We ran LAK ΔSCF on r2SCAN geometries on the nearest metal to an H on metal at an O vacancy holding two H (charge 0) in low-density a-InGaZnO₄ model with ρ = 5.53 g·cm⁻³ (remark: not checked against measurements; a learned potential made the glass; some sites include a lasting rearrangement of the glass) and found that its maximum ΔE_B(Zn 2p) over 4 Zn-occupied sites, referenced to the mean for Zn in the defect-free film is 0.48 eV and its 1σ of the Zn 2p CLS (N = 4 sites with Zn as that atom) is 0.27 eV.